Simulation summary

## KTaI6 in F-43m
r²SCAN+rVV10 results
average QTAIM charge of K: 0.89 e
average QTAIM charge of Ta: 1.94 e
average QTAIM charge of I: -0.47 e

## FeCoAs4 in #10
r²SCAN results
average QTAIM charge of Fe: 0.32 e
average QTAIM charge of Co: 0.21 e
average QTAIM charge of As: -0.13 e

## Ba2MnThSe5 in #36
r²SCAN+rVV10 results
average QTAIM charge of Ba: 1.46 e
average QTAIM charge of Mn: 1.07 e
average QTAIM charge of Th: 2.22 e
average QTAIM charge of Se: -1.24 e

## Ta2VC2 in #12
r²SCAN results
average QTAIM charge of Ta: 1.52 e
average QTAIM charge of V: 0.96 e
average QTAIM charge of C: -2.00 e

## LiClO4·3H2O in P63mc
r²SCAN+rVV10 results
average QTAIM charge of Li: 0.91 e
average QTAIM charge of H: 0.62 e
average QTAIM charge of Cl: 3.32 e
average QTAIM charge of O: -1.14 e

## C8H20NiO8 in #2
r²SCAN+rVV10 results
average QTAIM charge of Ni: 1.36 e
average QTAIM charge of H: 0.26 e
average QTAIM charge of C: 0.43 e
average QTAIM charge of O: -1.25 e

## K4Ac3PuS8 in #166
r²SCAN+rVV10 results
average QTAIM charge of K: 0.81 e
average QTAIM charge of Ac: 2.05 e
average QTAIM charge of Pu: 1.86 e
average QTAIM charge of S: -1.41 e

## V2ZnGa in #123
r²SCAN results
average QTAIM charge of V: 0.63 e
average QTAIM charge of Zn: -0.57 e
average QTAIM charge of Ga: -0.69 e

## Pt12Ga3Ge in P4/mmm
r²SCAN results
average QTAIM charge of Pt: -0.32 e
average QTAIM charge of Ga: 0.99 e
average QTAIM charge of Ge: 0.82 e

## Y2Pt6Ge in #164
r²SCAN results
average QTAIM charge of Y: 1.88 e
average QTAIM charge of Pt: -0.74 e
average QTAIM charge of Ge: 0.69 e

## Y2MnIr4Ge3 in P-4m2
r²SCAN results
average QTAIM charge of Y: 1.84 e
average QTAIM charge of Mn: 0.74 e
average QTAIM charge of Ir: -1.28 e
average QTAIM charge of Ge: 0.24 e

## V4ZnGa3 in #53
r²SCAN results
average QTAIM charge of V: 0.61 e
average QTAIM charge of Zn: -0.46 e
average QTAIM charge of Ga: -0.66 e

## ordered Hf1.5Ti0.5InC in #156
r²SCAN results
average QTAIM charge of Hf: 1.60 e
average QTAIM charge of Ti: 1.50 e
average QTAIM charge of In: -0.89 e
average QTAIM charge of C: -2.26 e

## Ca2In3Sn3 in #47
r²SCAN results
average QTAIM charge of Ca: 1.32 e
average QTAIM charge of In: -0.26 e
average QTAIM charge of Sn: -0.61 e

## V2MoAl in #123
r²SCAN results
average QTAIM charge of V: 0.45 e
average QTAIM charge of Mo: -0.84 e
average QTAIM charge of Al: -0.06 e

## Y3Ir2AuIn3 in #189
r²SCAN results
average QTAIM charge of Y: 1.71 e
average QTAIM charge of Ir: -1.94 e
average QTAIM charge of Au: -1.42 e
average QTAIM charge of In: 0.06 e

## ordered Mg0.8Zn0.2Rh in #123
r²SCAN results
average QTAIM charge of Mg: 1.59 e
average QTAIM charge of Rh: -1.35 e
average QTAIM charge of Zn: 0.41 e

## C15H15Cl2N5OPd in #2
r²SCAN+rVV10 results
average QTAIM charge of Pd: 0.77 e
average QTAIM charge of C: 0.35 e
average QTAIM charge of O: -1.21 e
average QTAIM charge of N: -1.10 e
average QTAIM charge of H: 0.13 e
average QTAIM charge of Cl: -0.56 e

## Magnéli phase Ti6O11
r²SCAN+U results
average QTAIM charge of Ti: 2.29 e
average QTAIM charge of O: -1.25 e

## Au2RuCl6 in #15
r²SCAN+rVV10 results
average QTAIM charge of Au: 0.38 e
average QTAIM charge of Ru: 1.34 e
average QTAIM charge of Cl: -0.35 e

## SrTaF6 in #166
r²SCAN results
average QTAIM charge of Sr: 1.77 e
average QTAIM charge of Ta: 2.83 e
average QTAIM charge of F: -0.77 e

## Ca4ZrTi3Ge4O20 in P-1
r²SCAN results
average QTAIM charge of Ca: 1.64 e
average QTAIM charge of Zr: 2.72 e
average QTAIM charge of Ti: 2.39 e
average QTAIM charge of Ge: 2.46 e
average QTAIM charge of O: -1.31 e

## W2FeNi6 in #12
r²SCAN results
average QTAIM charge of W: 0.67 e
average QTAIM charge of Fe: 0.08 e
average QTAIM charge of Ni: -0.24 e

## LiPbYS3 in #12
r²SCAN results
average QTAIM charge of Li: 0.90 e
average QTAIM charge of Pb: 1.14 e
average QTAIM charge of Y: 2.02 e
average QTAIM charge of S: -1.35 e